Simulation summary

Compound & Case & Theory & Remark & Reacting Mo–N bond distance at the saddle point [Å] & Reacting N–H bond distance at the saddle point [Å] & Reacting Mo–Cl bond distance at the saddle point [Å] & Reacting H–Cl bond distance at the saddle point [Å] \\
\hline
amorphous Si$_{3}$N$_{4}$ with 4.3 NH$_{2}$ and 4.3 NH per 100 Å² of surface & reaction N-H* + MoCl5 → N-MoCl4* + HCl at a full inhibitor layer of hexafluoroacetylacetone (enol) (bound by Hhfac + NH2* → C5HO2F6* + NH3; 1.7 per nm²), less one molecule per cell,, in-plane cell area 1.16 nm² & r2SCAN+rVV10 & one patch of a glass that a learned potential made; the slab has a lower form & 2.02 & 1.50 & 3.31 & 1.43 \\